Calculated properties

Q: What does r²SCAN+rVV10 give for Sr2BiSnS5 (space group Cmc21)?
A: The number of 6s electrons per bismuth atom in filled states is 2.0, the occupied Bi 6s band center relative to the Fermi level is -11.63 eV, the number of 6p electrons per bismuth atom in filled states is 2.2, the number of 5s electrons per tin atom in filled states is 1.4, the occupied Sn 5s band center relative to the Fermi level is -8.17 eV and the number of 5p electrons per tin atom in filled states is 2.0.